{"formula": "MgSc₂Te₄", "sg": "C2/m", "case": "temperature: 300, mass of: Mg, mass: 72.6", "xc": "Boltzmann equation in PET-MAD, on a structure that the potential relaxed and DFT didn't, with Mg's mass set to 72.6", "mean lattice thermal conductivity at 300 K by the Boltzmann equation in a learned potential, with one element's mass changed [W/(m K)]": 1.56, "lattice thermal conductivity in its best direction at 300 K by the Boltzmann equation in a learned potential, with one element's mass changed [W/(m K)]": 2.02, "lattice thermal conductivity in its worst direction at 300 K by the Boltzmann equation in a learned potential, with one element's mass changed [W/(m K)]": 0.97, "ratio of the best direction's lattice thermal conductivity to the worst's at 300 K by the Boltzmann equation in a learned potential, with one element's mass changed": 2.08, "mean lattice thermal conductivity with one isotope of each element at 300 K by the Boltzmann equation in a learned potential, with one element's mass changed [W/(m K)]": 1.57, "mean width of the phonons, as a share of their frequency, at 300 K by the Boltzmann equation in a learned potential, with one element's mass changed [%]": 3.04}
{"formula": "In₂MgO₄", "sg": "Fd-3m", "case": "temperature: 300, mass of: In, mass: 96.0", "xc": "Boltzmann equation in PET-MAD, on a structure that the potential relaxed and DFT didn't, with In's mass set to 96", "mean lattice thermal conductivity at 300 K by the Boltzmann equation in a learned potential, with one element's mass changed [W/(m K)]": 25.29, "lattice thermal conductivity in its best direction at 300 K by the Boltzmann equation in a learned potential, with one element's mass changed [W/(m K)]": 25.29, "lattice thermal conductivity in its worst direction at 300 K by the Boltzmann equation in a learned potential, with one element's mass changed [W/(m K)]": 25.29, "ratio of the best direction's lattice thermal conductivity to the worst's at 300 K by the Boltzmann equation in a learned potential, with one element's mass changed": 1.00, "mean lattice thermal conductivity with one isotope of each element at 300 K by the Boltzmann equation in a learned potential, with one element's mass changed [W/(m K)]": 25.40, "mean width of the phonons, as a share of their frequency, at 300 K by the Boltzmann equation in a learned potential, with one element's mass changed [%]": 1.15}